Simulation summary

| crystal | space group | theory | remark | relative permittivity εr (electronic contribution, averaged over directions) | n∞ (orientational average) |
|---|---|---|---|---|---|
| Rb3VSeTe3 | R3m, No. 160 | DFT (PBEsol) | doubtful | 5.933 | 2.436 |
| AuScSe2 | P3m1, No. 156 | DFT (PBEsol) | doubtful | 15.02 | 3.876 |
| Tl2PdF3Br | Amm2, No. 38 | DFT (PBEsol) | doubtful | 4.314 | 2.077 |
| Fr2ZrH6 | P-3m1 | DFT (PBEsol) | doubtful | 5.376 | 2.319 |